Computed values

r²SCAN+rVV10//rev-vdW-DF2 gives H adatom on Rh(111) precovered with 3.0 I atoms per nm² (surface cell area 1.01 nm²) (remark: the same calculation in rev-vdW-DF2 missed its lab check on clean surfaces; the slab's lower magnetic state isn't used) an E_f [reference species: H2(g)] of -0.59 eV and a change in adsorption energy relative to the clean surface (positive = weaker binding) of 0.04 eV.